DFT results

At the ωB97M-V//ωB97X-D3(BJ) level, gaseous VO(NH2)⁺ (cation of: amidooxovanadium) shows a 2S+1 (ground state) of 2.
At the ωB97M-V//PBE0-D3(BJ) level, gaseous Pd(triaz)2 (triaz: 1,3-diisopropyltriazenido) shows a ground-state 2S+1 of 1.
At the ωB97M-V//ωB97X-D3(BJ) level, gaseous VCl3(SMe)⁺ (cation of: trichloro(methanethiolato)vanadium) shows a 2S+1 (ground state) of 1.
According to ωB97M-V//ωB97X-D3(BJ), gaseous CrH2⁻ (anion of: chromium dihydride) has a 2S+1 (ground state) of 6.